DFT results

Within PBEsol on HSE06 geometries, the Sc_{Si}–Mg_{Si} complex in 4H-carborundum (4H polytype, charge -1, spin 1, on the hexagonal site of Si and the quasi-cubic site of Si, about C1 symmetry, nucleus: C with 3 Si at 1.82 to 1.84 Å and 1 Mg at 2.06 Å, 3.24 Å from the atom with the most spin) (remark: the ground state is unsure) is found to have an isotropic ¹³C hyperfine coupling a of 6.53 MHz, an axial ¹³C hyperfine coupling b (A∥ = a + 2b) of 7.76 MHz and a net spin on the atom (in its Voronoi cell) of 0.165 electrons. Within DD-PBE0 on HSE06 geometries, the Hᵢ–Mg_{C} complex in cubic diamond (carbon) (charge 0, spin 1/2, about Cs symmetry, nucleus: C with 4 C at 1.50 to 1.55 Å, 2.33 Å from the atom with the most spin, mean of 2 alike) is found to have an isotropic ¹³C hyperfine coupling a of 13.3 MHz, an axial ¹³C hyperfine coupling b (A∥ = a + 2b) of 2.73 MHz and a net spin on the atom (in its Voronoi cell) of 0.019 electrons. The C_{B}–Al_{B} complex in h-boron nitride (space group P6₃/mmc, No. 194) (at the measured lattice, charge 0, spin 1/2, about C1 symmetry, nucleus: C with 3 N at 1.37 to 1.43 Å, part of the defect and with the most spin) was studied in HSE06 hybrid DFT, where its isotropic ¹³C hyperfine coupling a equals 129 MHz, its axial ¹³C hyperfine coupling b (A∥ = a + 2b) equals 64.3 MHz, its net spin on the atom (in its Voronoi cell) equals 0.535 electrons, its net s spin on the atom (in its PAW sphere) equals 0.029 electrons and its net p spin on the atom (in its PAW sphere) equals 0.332 electrons. The Nb_{Hf}–C_{O} complex in baddeleyite-type hafnium dioxide (charge 0, spin 1/2, on the O site with 4 Hf at a mean 2.20 Å, about C1 symmetry, nucleus: C with 1 Nb at 2.00 Å and 3 Hf at 2.26 to 2.37 Å, part of the defect and with the most spin) was studied in PBEsol on HSE06 geometries (remark: this charge is never the stable one), where its isotropic ¹³C hyperfine coupling a equals 32.3 MHz, its axial ¹³C hyperfine coupling b (A∥ = a + 2b) equals 51.1 MHz and its net spin on the atom (in its Voronoi cell) equals 0.624 electrons.